First-principles data

Hf3CuGa3 [#12] was studied in HSE12s, where its average DOS within approximately ±0.4 eV of the Fermi level equals 0.460 states/eV per atom. Within r²SCAN, the neutral point defect Ir_La in LaIrAl6 [#123] (32-atom supercell) is found to have an average DOS within approximately ±0.4 eV of the Fermi level of 0.417 states/eV per atom. Within GGA-PBEsol, Ba4ZnO [Cmcm] is found to have an average DOS within approximately ±0.4 eV of the Fermi level of 0.946 states/eV per atom. BaSr2IrO6 [C2/m] was studied in LDA, where its average DOS within approximately ±0.4 eV of the Fermi level equals 0.526 states/eV per atom, its near-E_F spin polarization equals 9.58 % and its largest atomic spin magnetic moment equals 0.984 μ_B. A neutral Ag-on-Cu antisite (site 1 of 2) in AgCu2I4 [I-4] (35-atom cell) was studied in r2SCAN+SOC, where its average DOS within approximately ±0.4 eV of the Fermi level equals 0.665 states/eV per atom. Within MS0, Sc6GeTe3S2 [#5] is found to have an average DOS within approximately ±0.4 eV of the Fermi level of 0.467 states/eV per atom. Within HISS, the neutral point defect V_Te (4-fold site) in Sc3Te4 [#65] (28-atom supercell) is found to have an average DOS within approximately ±0.4 eV of the Fermi level of 0.379 states/eV per atom. The neutral point defect V_Pd (next to 4 Fe and 8 Pd) in WFePd6 [#123] (32-atom supercell) was studied in HSE12s, where its average DOS within approximately ±0.4 eV of the Fermi level equals 0.330 states/eV per atom, its near-E_F spin polarization equals 22.25 %, its total spin magnetic moment of the cell equals 17.41 μ_B and its largest atomic spin magnetic moment equals 3.764 μ_B.